Calculated properties

NiSi2(111) surface in Fm-3m, 6.2 Å thick film
functional: PBEsol
surface energy σ: 1.26 J m⁻²

MgCd3HgTe5 in Imm2, (100) surface, 4.7 Å film
functional: LDA
electron affinity: 3.66 eV

Ga2InSe2S in Cm, ultrathin sheet, number of layers: 2
functional: PBE+D3(BJ)
effective mass of electrons: 0.17 mₑ

Cr2SnSiSe6, ultrathin sheet
functional: PBE
largest on-site spin moment: 2.855 Bohr magnetons

CdCl2 in R-3m, ultrathin sheet, 1-layer slab
functional: r2SCAN+D3(BJ)
electron affinity: 3.68 eV

ordered In0.5Ga0.5Se in Pm, ultrathin sheet, 1-layer slab
functional: r2SCAN+D4
ionization potential (IP): 6.21 eV

ordered Zn0.25Cd0.75S in P-43m
functional: LDA
mass density: 4.879 g/cm^3
average nearest-neighbor distance: 2.383 angstrom
a: 5.653 angstrom
mean nearest-neighbour (NN) distance of zinc for a coordination number of 4: 2.316 angstrom
mean nearest-neighbour (NN) distance of cadmium for a coordination number of 4: 2.495 angstrom

C15 Ni2Sc, Lu atom occupying a Sc lattice site, 1-in-8 replacement
functional: r2SCAN
mean density of states in a window of roughly ±0.4 eV centred on E_F: 0.776 states/eV per atom

ordered CdSe0.5Te0.5(11-20) surface in P3m1, 8.9 Å thick film
functional: r2SCAN
remark: doubtful: it includes the strain energy of another functional's geometry
surface energy σ: 0.24 J m⁻²

PbCdMg10(10-10) surface in P-62m, 9.5 Å thick film
functional: LDA
vacuum work function: 3.10 eV

orthorhombic ZnSiN2 in Pna21
functional: HSE06@PBE
computed VBM–CBM gap: 4.94 eV

CoNiSi2 in Pmc21, (010) surface, 11.7 Å film
functional: PBE
average nearest-neighbor distance: 2.255 angstrom
distance between the top and bottom atomic planes of the slab: 10.67 angstrom
minimum nearest-neighbour distance: 2.208 angstrom